DFT results

rVV10 run on Mo2SnS2Se4 [P3m1] (remark: without LO-TO splitting) finished: top optical phonon = 350 cm-1